Calculated properties

At the r²SCAN level, AlSb (F-43m) at a substitutional O doping level of 2.7×10²⁰ cm⁻³ (Sb-site dopant fraction x = 1.56%) (neutral dopant array, unrelaxed cell (undoped r2SCAN+rVV10 lattice), site symmetry 3m, SOC off) (remark: not checked against measurements) shows a shift on doping of the lowest level into which the valence band edge splits (majority spin) of -0.068 eV, a spectral weight of the lowest level into which the valence band edge splits (majority spin) of 14 %, a shift on doping of the second-lowest level into which the valence band edge splits (majority spin) of -0.020 eV, a spectral weight of the second-lowest level into which the valence band edge splits (majority spin) of 62 %, a shift on doping of the third-lowest level into which the valence band edge splits (majority spin) of 0.054 eV and a spectral weight of the third-lowest level into which the valence band edge splits (majority spin) of 17 %. At the HSE level, the titanium–nitrogen complex (Ti(In)–N(O)) in c-indium oxide (charge +3, spin 1/2, on the In site with 6 O at a mean 2.19 Å, about C1 symmetry, nucleus: O with 4 In at 2.11 to 2.27 Å, 3.41 Å from the atom with the most spin) shows a principal ¹⁷O hyperfine value (smallest in size) of -0.36 MHz, a principal ¹⁷O hyperfine value (middle in size) of -0.42 MHz, a principal ¹⁷O hyperfine value (largest in size) of -7.44 MHz and a core-polarization part of the isotropic ¹⁷O hyperfine coupling of 1.90 MHz.